compound & space group & theory & shortest Pt–Pt distance [Å] & Zr–Ni nearest-neighbor distance [Å] \\
\hline
ZrNiPt2 & I4/mmm & r2SCAN & 2.78 & 2.78 \\